According to r2SCAN, YAuRu₂O₆ in P-1 has an energy of formation of -1.60 eV per atom.
According to PET-MAD, harmonic, on a structure that the potential relaxed and DFT didn't, ScInN in P4/nmm has a lowest optical phonon at Γ (negative if imaginary) by a learned potential of -11 cm⁻¹, a highest phonon at Γ without the LO shift by a learned potential of 615 cm⁻¹, a lowest phonon among the waves that double the cell (negative if imaginary) by a learned potential of -11 cm⁻¹, a most imaginary phonon (negative, or 0 if there is none) by a learned potential of -11 cm⁻¹ and a top of the phonon spectrum by a learned potential of 649 cm⁻¹.
At the r2SCAN level, CaMn₃O₄ in I-42m shows a largest atomic moment of 3.85 μB, a magnetisation of 0.00 T and a lead of parallel spins over the best other order of -203 meV per magnetic atom.
According to r²SCAN+rVV10, NiSe4 in C2/m has a calculated band gap of 0.00 eV.
According to r2SCAN, ZrNb₃C₄ in R-3m has a net moment of 0.00 μB per atom.
According to r2SCAN, YMo₂N₃ in P4/mmm has an energy of formation of -1.00 eV per atom.
According to r²SCAN+rVV10, Ni3Ga2Sb4 in P-3m1 has a density of 7.66 g/cm³, an energy above competing phases of 51 meV/atom, a cohesive energy of 3.78 eV/atom and a states at Fermi level of 0.33 per eV per atom.
According to r2SCAN, TiMoN₃ in C2/m has a net moment of 0.00 μB per atom.